Pd2PtAu (P4/mmm, no. 123) by GGA-PBEsol -> lowest optical phonon at the zone centre (negative if imaginary) 76.05 cm⁻¹